DFT results

Sc2S3 (scandium(III) sulfide) in Pnma, 600 K by r²SCAN -> 50% thermal conductivity accumulation frequency at 100 nm grain size 80 cm^-1, 90% thermal conductivity accumulation frequency at 100 nm grain size 318 cm^-1
LiHoGe in P-62m by r²SCAN -> average phonon frequency of the Li atoms 361 cm^-1, average phonon frequency of the Ho atoms 97 cm^-1, average phonon frequency of the Ge atoms 149 cm^-1
Ir(SO4)2 in C2/m by HSE06 -> high-frequency dielectric constant 3.33, n 1.82, birefringence magnitude 0.620, R (below E_g) 0.085, electronic dipole polarizability 14.7 Å³ per formula unit
beta-MoO3 in P21/c by r²SCAN -> mean energy of the longitudinal polar phonons 75 meV
ZrS2 in R-3m by r2SCAN + SOC (remark: The undoped crystal's own electrons and holes change the coefficient by 10 μV/K or more up to 10¹⁸ per cm³ at 900 K, and the second set's often at heavier doping and lower temperature too. Those values hang on the gap, and on giving electrons and holes the same relaxation time. r2SCAN usually makes a gap too narrow. HSE06 gives these bands a gap of 1.62 eV) -> intrinsic conductivity normalised by the relaxation time τ at 600 K 0.00025 ×10¹⁸ per Ω m s, intrinsic conductivity normalised by the relaxation time τ at 900 K 0.016 ×10¹⁸ per Ω m s
alphaII-vanadyl phosphate, 300 K by r2SCAN+rVV10 -> median mean free path (MFP) of heat-conducting phonons 38 nm, median group speed of heat-conducting phonon modes 3.4 km/s, median phonon scattering time for heat-carrying modes 9.5 ps
MgCd2ZnTe4 in I-4 by r2SCAN and r2SCAN+rVV10 -> largest linear electro-optic coefficient 4.75 pm/V, maximum electro-optic figure of merit n³r 84.0 pm/V, maximum electro-optic figure of merit n³r/ε (ε along the field) 8.81 pm/V
Ba3MgUS6 in R-3c, at 600 K by r2SCAN+rVV10 -> cubic anharmonicity of the forces at classical thermal amplitudes as a percentage of the harmonic term 24, 4ph percentage of the scattering rate of heat-carrying modes 7, coherence contribution to lattice thermal conductivity in percent 22
Cu2CdGeSeS3 in Cm, hole transport by HSE06 + SOC -> S at carrier concentration 1e+18 cm⁻³ and T = 300 K 541 μV/K, S at carrier concentration 1e+19 cm⁻³ and T = 300 K 348 μV/K, S at carrier concentration 1e+20 cm⁻³ and T = 300 K 183 μV/K, S at carrier concentration 1e+21 cm⁻³ and T = 300 K 64 μV/K
SrIn2Se2S2 in Cccm, 600 K by r2SCAN+rVV10 -> cubic anharmonicity of the forces at classical thermal amplitudes as a percentage of the harmonic term 27, 4ph percentage of the scattering rate of heat-carrying modes 16, coherence contribution to lattice thermal conductivity in percent 13
RbFeSe2 in C2/c by r2SCAN+rVV10 -> energy above the convex hull 0.0 meV per atom, cohesion energy 3.72 eV per atom, crystallographic density D_x 4.28 g/cm3
beta-molybdenum diboride by r²SCAN -> per-axis rms displacement of Mo atoms from equilibrium at 298 K 0.044 Å, per-axis rms displacement of B atoms from equilibrium at 298 K 0.059 Å
In2SiTe6 in C2/c, conduction electrons by HSE06 + SOC -> S at carrier concentration 1e+18 cm⁻³ and T = 900 K -648 μV/K, S at carrier concentration 1e+19 cm⁻³ and T = 900 K -470 μV/K, S at carrier concentration 1e+20 cm⁻³ and T = 900 K -273 μV/K, S at carrier concentration 1e+21 cm⁻³ and T = 900 K -90 μV/K
CaZn2TeO6 in R3 by r²SCAN (remark: without LO-TO splitting) -> highest phonon wavenumber at q = 0 (without LO–TO splitting) 718 cm^-1
SrSnS2 in P21/c by r2SCAN+rVV10 -> high-frequency edge of the phonon DOS 298 cm^-1, ω_LO,max at Γ 298 cm^-1, average phonon frequency ⟨ω⟩ 157 cm^-1, Debye temperature θ_D from the average phonon frequency 302 K, largest frequency gap in the phonon band structure 16 cm^-1, zero-point energy 29.3 meV per atom
AgIn3Se5 in P1, holes by HSE06 + SOC -> S at carrier concentration 1e+18 cm⁻³ and T = 600 K 596 μV/K, S at carrier concentration 1e+19 cm⁻³ and T = 600 K 401 μV/K, S at carrier concentration 1e+20 cm⁻³ and T = 600 K 226 μV/K, S at carrier concentration 1e+21 cm⁻³ and T = 600 K 96 μV/K